Computed values

With revPBE+D3(BJ), we obtain for GaAl7 (space group Cmmm, no. 65) a density of states N(E) averaged over approximately EF ± 0.4 eV of 0.383 states/eV per atom.